Compound & Space group & Case & Method & Remark & Result \\
\hline
hydrogen-free a-SiOC containing 9 at.% carbon (Si42C10O64 cell) & - & reaction Si-O + CH3OH → Si-OCH3 + H-O of one molecule with one Si-O bond, 3 typical bonds, averaged & PBE0-D3(BJ) on r2SCAN+rVV10 geometries & barely checked against measurements; the glass is a bond-switching model; probably about 0.2 eV too low, to judge by coupled cluster on molecules & ΔE‡ (relative to the separated gas molecule and glass) 1.68 eV \\
aqueous cleavage of the Si-O bond of Si(OH)-O at a corner of the cube Si8O12, whose other corners bear H (a cluster model of SiO2) by acid hydrolysis with H3O⁺ & - & extra explicit waters: 3, etchant: 1 M, mechanism: associative & ωB97M-V/SMD//B3LYP-D4 & this method missed its lab check; in ωB97M-V/SMD it lies below a neighboring minimum, so is no barrier from that side; probably too high, as the hydronium must stay beside the bond & G_rel of the 2nd TS (2 H transfers, T = 25 °C, zero at isolated reactants) 95.8 kJ mol⁻¹ \\
Ru2Al3 & I4/mmm, #139 & isolated 1.09 nm thick (110) slab, thickness of 5 atomic planes & DFT (r2SCAN) & - & relaxed d_1,2 (top layer = 1) 2.164 Å; relaxed d_2,3 (top layer = 1) 2.174 Å; relaxed d_3,4 (top layer = 1) 2.174 Å \\
otherwise H-saturated Si(001)(2×1) containing rebonded SB steps & - & reaction SiH2CH3* + H* → SiH2* + CH4(g) (elimination from an adsorbed fragment; the group's CH3 leaves with the other site's H) at two neighbouring rebonded atoms at a step's foot (Si-SiH2CH3 and Si-H), A = 4.73 nm² per surface cell & r2SCAN+rVV10 & - & R(C-H) in the transition-state geometry, new bond 1.20 Å; d(Si–C) at the TS (bond cleaved) 2.18 Å; d(Si–H) at the TS (bond cleaved) 2.26 Å; lower limit of the transition-state imaginary frequency 263 cm⁻¹ \\
(-111) facet of HfF4 & - & reaction Hf* + F* + Hacac(g) → Hf(acac)* + HF(g) at a top Hf atom (originally bonded to 6 F), surface area of 1.78 nm² per cell & RPBE//r2SCAN+rVV10 & not checked against measurements & reaction energy of the ligand uptake step 0.13 eV \\
α-AlF3(01-12) at its fivefold site & - & ligand transfer F* + Al(C2H5)3 → C2H5* + AlF(C2H5)2, which hands C2H5 to a top Al atom (originally bonded to 5 F), 1.92 nm² cell & r2SCAN+rVV10 & not checked against measurements; the product has a lower form & overall reaction energy, separated reactants to separated products 0.99 eV; energy to desorb the gaseous product 2.45 eV \\
vapor-phase ligand metathesis of CoCl2 with SiH(CH3)3 giving CoHCl and SiCl(CH3)3 & - & - & ωB97X-D3(BJ) & - & entropy of activation ΔS‡ at 298 K and 1 bar for the quartet path, measured from the separated reactants -144.6 J/(mol K); zero-point energy correction to the enthalpy of activation relative to separated reactants, quartet pathway 0.8 kJ mol⁻¹ \\
a shorted capacitor of polar (Pca21) Hf0.5Zr0.5O2 (001) between Mo(110) electrodes & - & 8 cation planes thick, ordered alloy, bcc Mo strained to fit the film, abrupt single-domain model, polarization counted from cubic fluorite, with Ta in place of the metal of the electrode's first plane at its top interface, polarized toward the top interface & LDA on r2SCAN+rVV10 geometries & the same calculation in HSE06 missed its lab check & E_C − E_F at the interface that the polarisation points away from 1.26 eV; electron barrier Φ_e at the interface with positive bound polarization charge 0.96 eV; hole injection barrier at the electrode from which the polarization points away 2.73 eV; p-type Schottky barrier with polarisation pointing towards the interface 3.03 eV \\
amorphous In-Ga-Zn oxide (In:Ga:Zn = 1:1:2) & - & O atom (neighbours Zn at 1.96 Å (which has 4 O), In at 2.03 Å (4 O), In at 2.07 Å (5 O)), defect-free, quenched sample 8 & DFT (r2SCAN) & not checked against measurements; a learned potential made the glass & initial-state ΔBE(O 1s) vs. the O mean in the defect-free film -0.26 eV \\
zinc blende CdTe & F-43m, #216 & Ti_Cd, total magnetic moment 1 μB for q = +1 and 2 μB for q = 0 & HSE06 + one-dimensional multiphonon theory & other routes probably dominate; such values missed their lab check badly, and real capture can be far faster & direct multiphonon-emission cross section for valence-band hole capture at 450 K, q = 0 2.3e-23 cm²; C_p (300 K, direct multiphonon capture, defect charge q = 0 before capture) 4.3e-17 cm³/s; activation energy of the hole capture cross section near 300 K for charge state 0 0.14 eV \\
Ti→P substitution at the coincident-site-lattice interface of C54 TiSi2(001) and Ru(0001) & - & solute areal density 1/(0.79 nm²), lattice-matched with 1:3 surface cells at a relative rotation of 29.9°, Ru lattice strained 2% and 1.4%, lattice parameters ordered a < b < c & DFT-PBEsol & the same calculation in r2SCAN missed its lab check; an idealized interface, with no sites tried inside the Ru; the conductor would break within itself first & Rice-Wang change in work of separation per solute atom, solute on the Ru fracture surface (negative if embrittling) -2.89 eV \\
hydroxylated m-HfO2(-111) with 2.3 terminal and 2.3 bridging OH groups per nm² & - & band of the antisymmetric Ru-C stretch of CH bonded to two C and Ru (one mode per cell) at the reacting site after the step O-H* + RuCp2 → O-Ru(C5H5)* + CpH, in-plane cell area of 1.3 nm² & DFT-PBEsol & the product may have lower forms & mean internuclear distance r of the bonds taking part in the stretch 2.135 Å \\
wurtzite BeO & - & Er_Be & DD-RSH-CAM & - & d_NN(Er–O) at q = -2 2.09 Å; off-centre displacement of the Er atom at charge -2 0.45 Å; d_NN(Er–O) at q = -3 2.08 Å; off-centre displacement of the Er atom at charge -3 0.43 Å; d_NN(Er–O) at q = -5 2.09 Å; off-centre displacement of the Er atom at charge -5 0.34 Å \\
amorphous InGaZnO4 with 6.9 OH per nm² & - & band of the symmetric C-H stretch of CH3 bonded to Si (the lower in wavenumber of 2 such; one mode per cell) at the reacting site after the step O-H* + O-SiMe2(NMe2)* → (O)2SiMe2* + HNMe2 (earlier: SiMe2(NMe2)2 binds at O-H and loses NMe2 as HNMe2), 1.2 nm² cell & r2SCAN+rVV10 & not checked against measurements; one small patch, and a learned potential made the glass; the product may have lower forms & IR intensity per cell with the field normal to the surface 1.0 km/mol \\
amorphous In-Ga-Zn-O (In:Ga:Zn = 3:1:1) & - & In atom (with a share of the trapped electrons; neighbours O at 2.09, 2.10 and 2.11 Å; nearest metal In at 2.74 Å; 2.12 Å from the defect) at an O vacancy (charge 0; the missing O was bonded to 3 In and 1 Zn; nearest metals In at 1.8 Å, In at 2.1 Å, Zn at 2.4 Å, In at 2.4 Å and Ga at 2.9 Å) & LAK on r2SCAN geometries & such values missed their lab check, which had only other elements; a learned potential made the glass & ¹¹⁵In quadrupolar coupling constant C_Q 254 MHz; electric field gradient asymmetry parameter 0.25 \\
NbC & Fm-3m, #225 & vacancy-mediated migration of Ge, substitutional on the Nb site, paired with a Nb vacancy, chemical potentials limited by the elemental phases or spontaneous vacancy formation, competing compounds neglected & DFT (r2SCAN) & this method missed its lab check; diffusion in real samples may be far faster & E_a for diffusion, equilibrium c_v, Nb-rich 7.10 eV; E_a for diffusion, equilibrium c_v, C-rich 7.03 eV \\
an extra Au atom in amorphous Si3N4 & - & charge +2, Fermi level at mid-gap, mean over cells' lowest sites & PBEsol on r2SCAN geometries & not checked against measurements; a learned potential made the glass; charge or spin leaves the guest in some cells; the guest binds to a flaw of the glass in some cells & incorporation energy with respect to bulk Au 3.80 eV; formation energy with μ_Au set to the energy of an isolated Au atom 0.07 eV \\
amorphous In-Ga-Zn-O (In:Ga:Zn = 2:3:1) & - & O atom (bonded to 1 In and 2 Ga; 3.72 Å from the defect) at interstitial H (charge -1; as H on metal; nearest metals Ga at 1.5 Å, Ga at 2.5 Å, Ga at 2.7 Å, In at 2.9 Å and In at 3.2 Å) & DFT (r2SCAN) & not checked against measurements; a learned potential made the glass; usually not the lowest form at this charge; without the cell's charged background, about 0.2 eV higher per unit of positive charge; with the core hole its sign may differ & initial-state ΔBE(O 1s) vs. the O mean in the defect-free film -0.08 eV; initial-state O 1s core-level shift (CLS) from the same atom's binding energy in the pristine structure 0.02 eV \\
AlN(10-10) fully covered with Al-NH2 and N-H groups (one NH2 per top Al, one H per top N) & - & C atom (in C4H13N2Si; bonded to 3 H and N; one of 4 alike) of the adsorbed product of the step N-H* + SiH(NMe2)3 → N-SiH(NMe2)2* + HNMe2, surface coverage 1.08 nm⁻² & r2SCAN ΔSCF on r2SCAN+rVV10 geometries & not checked against measurements; the product may have lower forms & shift in carbon 1s binding energy from that of carbon bonded to 3 H and N in tris(dimethylamino)silane vapour -0.98 eV; initial-state contribution to ΔE_B(C 1s), referenced to the C site with one N and 3 H neighbors in HSi[N(CH3)2]3(g) -0.14 eV; final-state component of the C 1s XPS shift relative to C with 3 H and N neighbors in gaseous tris(dimethylamino)silane -0.84 eV \\
H2 adsorbed on Mo(110) precovered with 1.7 PhMe per nm² & - & in-plane cell area 1.75 nm² & optB88-vdW//rev-vdW-DF2 & the same calculation in rev-vdW-DF2 missed its lab check on clean surfaces; it may split as it lands; the search may have missed a lower arrangement of the layer; the clean surface's cell may differ in width & change in adsorption energy relative to the clean surface (positive = weaker binding) 0.05 eV \\
Be/Sn co-doped zinc-blende GaN (8.33% Be and 8.33% Sn, as fractions of cation sites) & - & zero external stress, random alloy modelled by one Ga40Be4Sn4N48 SQS & DFT-PBEsol & not checked against measurements & ΔE relative to wurtzite -5.5 meV per formula unit \\
TiF4* scission to TiF3* + F* on Al-terminated Al3Ti (110) precovered by 15.0 F nm⁻² & - & in-plane cell area 1.4 nm² & optB88-vdW//rev-vdW-DF2 & the same calculation in rev-vdW-DF2 missed its lab check on clean surfaces' barriers; the surface itself rearranges; an adsorbed state may be short-lived; the layer has a lower arrangement that the search missed; the layer rearranges into a higher form than its reference, and a lower one may exist; may include a further rebuilding of the surface; a lower path, on which other bonds change too, may exist; only an estimate, as no saddle converged & reaction barrier measured from the adsorbed reactant 2.35 eV \\
glassy GeSe & - & reaction Ge-Se + HF → Ge-F + H-Se of one molecule with one Ge-Se bond, one typical site, bond length 2.37 Å, attacked Ge bound to 2 Se and 2 Ge, leaving Se bound to 2 Ge with a bond angle of 107° & PBE0-D3(BJ) on r2SCAN+rVV10 geometries & barely checked against measurements; a learned potential made the glass; probably about 0.2 eV too low, to judge by coupled cluster on molecules & ΔE‡ (relative to the separated gas molecule and glass) 1.18 eV \\
HfZrO4 & Pc, #7 & (Sr_Hf–Si_Hf) defect complex, polar orthorhombic phase, Hf and Zr in alternate (001) planes, charge -1, spin 1/2, about C1 symmetry, nucleus: Hf with 7 O at 2.07 to 2.21 Å, 2.14 Å from the atom with the most spin & PBEsol on HSE06 geometries & this charge is never the stable one & atomic spin population (Voronoi partitioning) -0.006 electrons \\